## the reaction NiHCl* + H* → NiCl* + H2* on Al/Ni-terminated NiAl(110)
rev-vdW-DF2 results
stretched Ni-H bond length in the TS geometry (bond breaking): 1.89 Å
r‡(H–H), forming bond: 0.96 Å
imaginary frequency of the transition state (magnitude, rigid slab): 27 cm⁻¹
net QTAIM charge on the adsorbate in the transition state: -1.09 e
zero-point energy correction to the forward activation energy: -0.02 eV